First-principles data

At the HSEsol level, BiCuAsCl in P3m1 shows a calculated bandgap of 1.28 eV.